formula	symmetry	theory	max. atomic spin moment ms [μ_B]
As2FeAlO6	R3m	DFT-LDA	3.651